First-principles data

At the MACE-MPA-0 (machine-learned potential) level, Hf5B4N (R-3m) shows a formation energy of -0.72 eV/atom.